When CaZnO2 (Cmcm) is calculated with PBEsol, the lowest ω_opt(Γ) (< 0 if imaginary) is -60.30 1/cm.